Q: What does TM give for a neutral C$_{\mathrm{i}}$ center in tetragonal Ga$_{10}$NiCoSc$_2$ in P4/mmm, No. 123 (28-atom cell, chemical potentials of the pure elements) (remark: doubtful: it includes the strain energy of another functional's geometry)?
A: The formation enthalpy is 2.0 eV.

Task: estimate the HSE result for a neutral Ar$_{\mathrm{i}}$ center in hexagonal GaInNb$_4$C$_2$ in P$\bar{6}$m2, No. 187 (calculated in a cell of 32 atoms).
Answer: density of states within about 0.4 eV of the Fermi energy 0.317 states/eV per atom

Task: estimate the r²SCAN result for a neutral Ru vacancy in RuPtNi2Al4 in P4mm (32-atom cell).
Answer: density of states within about 0.4 eV of the Fermi energy 0.390 states/eV per atom

Q: What does GGA-PBEsol give for cubic Fe$_3$MgC in Pm$\bar{3}$m, No. 221?
A: The calculated band-gap energy is 0.0 eV.

Q: What does r2SCAN+SOC give for a Cd$_{\mathrm{Ag}}$ center in rhombohedral Al$_4$GaAg$_2$ in R$\bar{3}$m, No. 166 (1 in every 8 substituted) (remark: doubtful: it includes the strain energy of another functional's geometry)?
A: The substitution energy E$_{sub}$ is 0.5 eV.

Q: What does rMS-RPBEl give for tetragonal HfY$_2$P$_3$ in I4/mmm, No. 139?
A: The density of states within about 0.2 eV of the Fermi energy is 0.236 states/eV per atom.

Task: estimate the r²SCAN result for the (110) surface of TaNb2Al in P4/mmm (9.5 Å film).
Answer: mean NN distance 2.767 Å, film thickness (nucleus to nucleus) 7.775 Å and shortest interatomic contact 2.716 Å

Q: What does PET-OMAD-S (machine-learned potential) give for rhombohedral AgPtRu$_2$ in R3m, No. 160?
A: The E$_f$ is 0.1 eV/atom.

Task: estimate the TM result for the (100) surface of Ag5Al3 in C2/m (9.2 Å film).
Answer: density of states within about 0.2 eV of the Fermi energy 0.332 states/eV per atom

Task: estimate the MACE-MPA-0 (machine-learned potential) result for Co5Al6 in Immm.
Answer: θ$_D$ from the mean sound velocity 604.5 K

Task: estimate the HSE result for a slab cut parallel to the (001) plane of Sn$_6$Fe$_4$Y (thickness ≈ 9 Å, indices referred to the ordered cell, Pb substituted for the outermost Sn).
Answer: net magnetization 0.9 Bohr magnetons per atom

Q: What does PET-MAD-S 1.6 (machine-learned potential) give for tetragonal Cs$_5$HF$_4$ in I4/m, No. 87?
A: The bulk modulus K is 20 GPa.

Q: What does HSE give for orthorhombic Al$_2$Ga$_3$InN$_6$ in C222, No. 21?
A: The calculated largest gap near E$_F$ is 3.033 eV and the calculated HOMO-LUMO energy gap ΔE$_{HL}$ is 3.033 eV.

Q: What does PBEsol+DMFT give for triclinic Ru$_2$BaO$_8$ in P$\bar{1}$, No. 2?
A: The largest paramagnetic-state d-shell local moment at long times is 0.484 μ_B and the largest instantaneous d-electron local moment is 1.716 μ_B.

Task: estimate the GGA-PBEsol result for tetragonal Mo$_5$WTa$_4$ in P4/mmm, No. 123.
Answer: bulk modulus K 258 GPa

Q: What does SG4 give for the (110) surface of L10 HgPt (4.2 Å thin film)?
A: The calculated band-gap energy is 0.0 eV.

Q: What does r²SCAN give for the (101) surface of NbW5Mo4 in P4/mmm (12.4 Å film)?
A: The specific surface energy is 3.8 J/m2.

Q: What does optB88-vdW give for a neutral V-on-Nb antisite in TiNbV4 in F-43m (24-atom cell, from the pure elements)?
A: The formation enthalpy is 0.6 eV.

Q: What does optB88-vdW give for the (0001) surface of rhombohedral Zr$_3$N$_2$ in R$\bar{3}$c, No. 167 (7.8 Å thin film)?
A: The workfunction is 4.1 eV.

Q: What does HSE give for cubic CaSrSi in F$\bar{4}$3m, No. 216?
A: The calculated direct band gap is 0.915 eV.

Task: estimate the MACE-MPA-0+D3(BJ) (machine-learned potential) result for monoclinic Al$_2$Ga$_3$AsP$_3$Sb in C2, No. 5.
Answer: bulk modulus K 82 GPa

Task: estimate the HSE result for the (110) surface of Pt3Ni in Pmmm (8.8 Å film).
Answer: density of states within about 0.2 eV of the Fermi energy 0.443 states/eV per atom, spin polarization ratio near the Fermi energy -14.05 % and maximum atom-resolved spin moment 1.457 μ_B

Task: estimate the GGA-PBEsol result for tetragonal CuNiZrSi$_2$ in I$\bar{4}$m2, No. 119.
Answer: density of states within about 0.2 eV of the Fermi energy 0.276 states/eV per atom, G$_H$ 92.03 GPa, polycrystalline Young's modulus (Hill) 234.8 GPa, second-order elastic constant C$_{11}$ 267.0 GPa, second-order elastic constant C$_{12}$ 112.0 GPa and second-order elastic constant C$_{13}$ 131.1 GPa

Task: estimate the SevenNet-l3i5 (machine-learned potential) result for a S$_{\mathrm{N}}$ center in hexagonal Ti$_5$Ge$_3$N in P6$_3$/mcm, No. 193 (1 in every 4 substituted).
Answer: substitution energy E$_{sub}$ 0.6 eV